MgZr3Ni8 (Cm) / DFT-LDA / mean density of states in a window of roughly ±0.4 eV centred on EF 0.803 states/eV per atom
V2TaHfGe2 (No. 99), hafnium-site scandium (Sc_Hf), 1-in-4 replacement / r2SCAN meta-GGA / mean density of states in a window of roughly ±0.4 eV centred on EF 0.424 states/eV per atom